DFT results

amorphous gallium zinc oxide with an atomic Ga:Zn ratio of 5:1, Ga atom (neighbours O at 1.92, 1.94, 2.01 and 2.11 Å; H at 1.71 Å; nearest metal Ga at 2.85 Å; 1.71 Å from the defect) at interstitial H (charge -1; as H on metal; nearest metals Ga at 1.7 Å, Zn at 1.7 Å, Ga at 3.0 Å, Ga at 3.1 Å and Ga at 3.2 Å); r²SCAN (remark: not checked against measurements; a learned potential made the glass; usually not the lowest form at this charge; includes a lasting rearrangement of the glass; without the cell's charged background, about 0.2 eV higher per unit of positive charge; with the core hole its sign may differ); initial-state contribution to the Ga 1s binding energy shift from the average over Ga atoms in the defect-free film: 0.45 eV; Ga 1s binding energy shift in the initial-state approximation, relative to the same atom without the defect: -0.21 eV
amorphous In-Ga-Zn oxide (In:Ga:Zn = 1:4:1), Ga atom (bonded to 4 O; 2.82 Å from the defect) at an O vacancy holding one H (charge +1; as H on metal; the missing O was bonded to 1 In, 2 Ga and 1 Zn; nearest metals Ga at 1.8 Å, In at 2.3 Å, Ga at 2.8 Å, Zn at 2.9 Å and Zn at 3.2 Å); r²SCAN (remark: not checked against measurements; a learned potential made the glass; without the cell's charged background, about 0.2 eV higher per unit of positive charge; with the core hole its sign may differ); initial-state contribution to the Ga 1s binding energy shift from the average over Ga atoms in the defect-free film: 0.48 eV; Ga 1s binding energy shift in the initial-state approximation, relative to the same atom without the defect: 0.29 eV
amorphous indium gallium oxide with an atomic In:Ga ratio of 1:2, Ga atom (bonded to 5 O; 2.36 Å from the defect) at interstitial H (charge -1; as a hydroxyl; nearest metals Ga at 2.4 Å, Ga at 2.6 Å, In at 2.6 Å, Ga at 2.7 Å and In at 3.0 Å); r²SCAN (remark: not checked against measurements; a learned potential made the glass; metals trap two of the electrons, and in HSE06 such forms are almost never as stable as charge +1; without the cell's charged background, about 0.2 eV higher per unit of positive charge; with the core hole its sign may differ); initial-state contribution to the Ga 1s binding energy shift from the average over Ga atoms in the defect-free film: 0.42 eV; Ga 1s binding energy shift in the initial-state approximation, relative to the same atom without the defect: 0.08 eV
amorphous In-Ga oxide (In:Ga = 1:1), Ga atom (bonded to 4 O; 3.87 Å from the defect) at interstitial H (charge +1; as a hydroxyl; nearest metals In at 2.4 Å, Ga at 2.4 Å, Ga at 2.5 Å, In at 2.6 Å and In at 3.8 Å); r²SCAN (remark: not checked against measurements; a learned potential made the glass; without the cell's charged background, about 0.2 eV higher per unit of positive charge; with the core hole its sign may differ); initial-state contribution to the Ga 1s binding energy shift from the average over Ga atoms in the defect-free film: 0.02 eV; Ga 1s binding energy shift in the initial-state approximation, relative to the same atom without the defect: 0.12 eV
In-Ga-Zn oxide (amorphous, 3:2:1 metal atomic ratio), Ga atom (neighbours O at 1.80, 1.82, 1.88 and 1.95 Å; nearest metal In at 2.98 Å; 2.46 Å from the defect) at interstitial H (charge +1; as a hydroxyl; nearest metals Ga at 2.5 Å, In at 2.6 Å, In at 2.7 Å, In at 2.8 Å and In at 2.8 Å); r²SCAN (remark: not checked against measurements; a learned potential made the glass; without the cell's charged background, about 0.2 eV higher per unit of positive charge; with the core hole its sign may differ); initial-state contribution to the Ga 1s binding energy shift from the average over Ga atoms in the defect-free film: 0.37 eV; Ga 1s binding energy shift in the initial-state approximation, relative to the same atom without the defect: 0.50 eV
amorphous In-Ga-Zn oxide (In:Ga:Zn = 1:1:2), Ga atom (bonded to 4 O; 3.84 Å from the defect) at interstitial H (charge -1; as a hydroxyl; nearest metals Zn at 2.4 Å, Zn at 2.5 Å, Zn at 2.5 Å, Ga at 2.5 Å and Zn at 2.9 Å); r²SCAN (remark: not checked against measurements; a learned potential made the glass; it may ionize in a larger cell; metals trap two of the electrons, and in HSE06 such forms are almost never as stable as charge +1; without the cell's charged background, about 0.2 eV higher per unit of positive charge; with the core hole its sign may differ); initial-state contribution to the Ga 1s binding energy shift from the average over Ga atoms in the defect-free film: -0.37 eV; Ga 1s binding energy shift in the initial-state approximation, relative to the same atom without the defect: 0.03 eV
amorphous Ga-Zn oxide (Ga:Zn = 2:1), Ga atom (bonded to 5 O; to 4 O without the defect; 2.72 Å from the defect) at interstitial H (charge -1; as a hydroxyl; nearest metals Ga at 2.5 Å, Zn at 2.6 Å, Ga at 2.7 Å, Zn at 2.7 Å and Zn at 2.9 Å); r²SCAN (remark: not checked against measurements; a learned potential made the glass; metals trap two of the electrons; includes a lasting rearrangement of the glass; without the cell's charged background, about 0.2 eV higher per unit of positive charge; with the core hole its sign may differ); initial-state contribution to the Ga 1s binding energy shift from the average over Ga atoms in the defect-free film: -0.04 eV; Ga 1s binding energy shift in the initial-state approximation, relative to the same atom without the defect: -0.34 eV
amorphous indium gallium oxide with an atomic In:Ga ratio of 1:5, Ga atom (bonded to 4 O; 3.61 Å from the defect) at an O vacancy holding one H (charge +1; as H on metal; the missing O was bonded to 1 In and 2 Ga; nearest metals Ga at 2.0 Å, In at 2.1 Å, Ga at 3.0 Å, Ga at 3.1 Å and Ga at 3.6 Å); r²SCAN (remark: not checked against measurements; a learned potential made the glass; without the cell's charged background, about 0.2 eV higher per unit of positive charge; with the core hole its sign may differ); initial-state contribution to the Ga 1s binding energy shift from the average over Ga atoms in the defect-free film: 0.12 eV; Ga 1s binding energy shift in the initial-state approximation, relative to the same atom without the defect: -0.24 eV
In-Ga-Zn oxide (amorphous, 2:3:1 metal atomic ratio), Ga atom (bonded to 4 O; 2.85 Å from the defect) at an O vacancy holding one H (charge +1; as H on metal; the missing O was bonded to 2 In and 1 Ga; nearest metals Ga at 1.9 Å, In at 1.9 Å, In at 2.5 Å, Ga at 2.9 Å and Zn at 3.0 Å); r²SCAN (remark: not checked against measurements; a learned potential made the glass; without the cell's charged background, about 0.2 eV higher per unit of positive charge; with the core hole its sign may differ); initial-state contribution to the Ga 1s binding energy shift from the average over Ga atoms in the defect-free film: 0.07 eV; Ga 1s binding energy shift in the initial-state approximation, relative to the same atom without the defect: 0.13 eV
amorphous gallium zinc oxide with an atomic Ga:Zn ratio of 1:1, Ga atom (bonded to 4 O; 2.94 Å from the defect) at an O vacancy (charge +2; the missing O was bonded to 2 Ga and 1 Zn; nearest metals Zn at 2.5 Å, Ga at 2.9 Å, Ga at 2.9 Å, Zn at 2.9 Å and Ga at 3.1 Å); r²SCAN (remark: not checked against measurements; a learned potential made the glass; includes a lasting rearrangement of the glass; without the cell's charged background, about 0.2 eV higher per unit of positive charge; with the core hole its sign may differ); initial-state contribution to the Ga 1s binding energy shift from the average over Ga atoms in the defect-free film: 0.29 eV; Ga 1s binding energy shift in the initial-state approximation, relative to the same atom without the defect: 0.07 eV
In-Ga-Zn oxide (amorphous, 3:1:1 metal atomic ratio), Ga atom (bonded to 6 O; to 5 O without the defect; 3.98 Å from the defect) at an O vacancy with one H 2.2 Å away (charge -1; as H on metal; the missing O was bonded to 4 In; the metals nearest to the vacant site are In at 1.8 Å, In at 2.0 Å, In at 2.4 Å, In at 2.6 Å and In at 3.7 Å); r²SCAN (remark: not checked against measurements; a learned potential made the glass; it may ionize in a larger cell; metals trap two of the electrons, and in HSE06 such forms are almost never as stable as charge +1; without the cell's charged background, about 0.2 eV higher per unit of positive charge; with the core hole its sign may differ); initial-state contribution to the Ga 1s binding energy shift from the average over Ga atoms in the defect-free film: 0.01 eV; Ga 1s binding energy shift in the initial-state approximation, relative to the same atom without the defect: -0.09 eV
amorphous indium gallium oxide with an atomic In:Ga ratio of 2:1, Ga atom (bonded to 5 O; 3.18 Å from the defect) at interstitial H (charge +1; as a hydroxyl; nearest metals In at 2.5 Å, In at 2.6 Å, In at 2.8 Å, Ga at 2.8 Å and In at 3.1 Å); r²SCAN (remark: not checked against measurements; a learned potential made the glass; without the cell's charged background, about 0.2 eV higher per unit of positive charge; with the core hole its sign may differ); initial-state contribution to the Ga 1s binding energy shift from the average over Ga atoms in the defect-free film: 0.12 eV; Ga 1s binding energy shift in the initial-state approximation, relative to the same atom without the defect: 0.08 eV
amorphous Ga2O3, Ga atom (bonded to 4 O; 2.70 Å from the defect) at interstitial H (charge -1; as a hydroxyl; nearest metals Ga at 2.5 Å, Ga at 2.5 Å, Ga at 2.7 Å, Ga at 3.2 Å and Ga at 3.2 Å); r²SCAN (remark: not checked against measurements; a learned potential made the glass; metals trap two of the electrons; without the cell's charged background, about 0.2 eV higher per unit of positive charge; with the core hole its sign may differ); initial-state contribution to the Ga 1s binding energy shift from the average over Ga atoms in the defect-free film: -0.40 eV; Ga 1s binding energy shift in the initial-state approximation, relative to the same atom without the defect: -0.26 eV
In-Ga-Zn oxide (amorphous, 4:1:1 metal atomic ratio), Ga atom (bonded to 4 O; 3.96 Å from the defect) at an O vacancy (charge 0; the missing O was bonded to 3 In and 1 Zn; nearest metals In at 1.9 Å, In at 2.2 Å, Zn at 2.5 Å, In at 2.6 Å and Ga at 3.2 Å); r²SCAN (remark: not checked against measurements; a learned potential made the glass; with the core hole its sign may differ); initial-state contribution to the Ga 1s binding energy shift from the average over Ga atoms in the defect-free film: 0.00 eV; Ga 1s binding energy shift in the initial-state approximation, relative to the same atom without the defect: 0.10 eV
In-Ga-Zn oxide (amorphous, 1:3:2 metal atomic ratio), Ga atom (bonded to 4 O; to 5 O without the defect; 3.21 Å from the defect) at an O vacancy (charge +2; the missing O was bonded to 2 In, 1 Ga and 1 Zn; nearest metals Zn at 2.2 Å, In at 2.3 Å, In at 2.3 Å, Ga at 2.9 Å and Ga at 3.2 Å); r²SCAN (remark: not checked against measurements; a learned potential made the glass; without the cell's charged background, about 0.2 eV higher per unit of positive charge; with the core hole its sign may differ); initial-state contribution to the Ga 1s binding energy shift from the average over Ga atoms in the defect-free film: 0.29 eV; Ga 1s binding energy shift in the initial-state approximation, relative to the same atom without the defect: 0.36 eV
amorphous gallium zinc oxide with an atomic Ga:Zn ratio of 1:2, Ga atom (bonded to 5 O; 3.55 Å from the defect) at an O vacancy (charge 0; the missing O was bonded to 4 Zn; nearest metals Zn at 1.5 Å, Zn at 1.6 Å, Zn at 1.9 Å, Zn at 2.2 Å and Zn at 3.1 Å); r²SCAN (remark: not checked against measurements; a learned potential made the glass; with the core hole its sign may differ); initial-state contribution to the Ga 1s binding energy shift from the average over Ga atoms in the defect-free film: 0.18 eV; Ga 1s binding energy shift in the initial-state approximation, relative to the same atom without the defect: 0.00 eV